Simulation summary

[r2SCAN] CoPa2ZrS5 (space group Cmc21): minimum cobalt–sulfur bond distance d_min = 2.15 Å, minimum zirconium–sulfur bond distance d_min = 2.53 Å, minimum protactinium–sulfur bond distance d_min = 2.71 Å
[r2SCAN] La4IrIn3 (space group P4/mmm): minimum lanthanum–iridium bond distance d_min = 3.09 Å, minimum lanthanum–indium bond distance d_min = 3.43 Å
[r2SCAN] Mg2Zn15Al2 (space group R-3m): minimum Zn–Zn interatomic distance = 2.52 Å, minimum Al–Al interatomic distance = 2.60 Å, minimum magnesium–zinc bond distance d_min = 3.00 Å
[r2SCAN] CuInHfSe4 (space group Imma): minimum copper–selenium bond distance d_min = 2.41 Å, minimum hafnium–selenium bond distance d_min = 2.68 Å, minimum indium–selenium bond distance d_min = 2.71 Å
[r2SCAN] Sc6MnSb2 (space group P-62m): minimum scandium–manganese bond distance d_min = 2.74 Å, minimum scandium–antimony bond distance d_min = 2.96 Å
[r²SCAN+U] Rb2SrV3F12 (space group C2/m): minimum vanadium–fluorine bond distance d_min = 1.91 Å, minimum strontium–fluorine bond distance d_min = 2.38 Å, minimum rubidium–fluorine bond distance d_min = 2.85 Å
[r2SCAN] La3Ni3Si (space group C2/m): minimum nickel–silicon bond distance d_min = 2.27 Å, minimum Ni–Ni interatomic distance = 2.54 Å, minimum lanthanum–nickel bond distance d_min = 2.90 Å
[r²SCAN+rVV10] PbCdSnBr6 (space group P42nm): minimum cadmium–bromine bond distance d_min = 2.77 Å, minimum tin–bromine bond distance d_min = 2.95 Å, minimum lead–bromine bond distance d_min = 3.00 Å
[r2SCAN] Sr2Mg12Pd7 (space group P-6): minimum magnesium–palladium bond distance d_min = 2.60 Å, minimum strontium–palladium bond distance d_min = 3.34 Å
[r2SCAN] SrScPt2 (space group R-3m): minimum scandium–platinum bond distance d_min = 2.69 Å, minimum strontium–platinum bond distance d_min = 3.29 Å
[r2SCAN] MgAg14Au (space group Amm2): minimum Ag–Ag interatomic distance = 2.87 Å, minimum magnesium–gold bond distance d_min = 2.89 Å
[r²SCAN+U] NaFeMo2O8 (space group C2/c): minimum molybdenum–oxygen bond distance d_min = 1.72 Å, minimum iron–oxygen bond distance d_min = 1.98 Å, minimum sodium–oxygen bond distance d_min = 2.38 Å
[r²SCAN+rVV10] CaLaSeS (space group R3m): minimum calcium–sulfur bond distance d_min = 2.85 Å, minimum calcium–selenium bond distance d_min = 2.94 Å, minimum lanthanum–sulfur bond distance d_min = 2.95 Å
[r2SCAN] Nb3AlB4 (space group Pmmm): minimum B–B interatomic distance = 1.81 Å, minimum niobium–boron bond distance d_min = 2.36 Å, minimum aluminum–boron bond distance d_min = 2.44 Å
[r2SCAN] Sr2BiSbO6 (space group P21/c): minimum antimony–oxygen bond distance d_min = 2.00 Å, minimum bismuth–oxygen bond distance d_min = 2.33 Å, minimum strontium–oxygen bond distance d_min = 2.50 Å
[r2SCAN] CaPtTeO6 (space group P312): minimum tellurium–oxygen bond distance d_min = 1.94 Å, minimum platinum–oxygen bond distance d_min = 2.01 Å, minimum calcium–oxygen bond distance d_min = 2.37 Å